First-principles data

- 2H-barium manganese trioxide [#194]: r²SCAN+U density 5.82 g/cm³, energy above competing phases -25 meV/atom [experimental value: BaMnO3 (β, hexagonal, P63/mmc): density 6.07 g/cm³ (pycnometry)]